Simulation summary

GGA-PBEsol run on Sn3Se4S2, sheet, -1% uniaxial strain in its plane, at right angles to a shortest lattice vector finished: electron affinity = 5.22 eV
r²SCAN run on GeSb2Te4, sheet, +0.5% uniaxial strain in its plane, at right angles to a shortest lattice vector (remark: doubtful) finished: electron affinity = 4.20 eV